Calculated properties

Formula, Symmetry, Functional, ρ_calc [g/cm³], avg. NN distance rNN [Å], Cell length a [Å], Lattice parameter c [Å], Mean bond length between the Au site and its 4 nearest neighbours [Å]
InAuP₂, P4̄m2, DFT (PBE), 6.727, 2.470, 4.493, 4.571, 2.408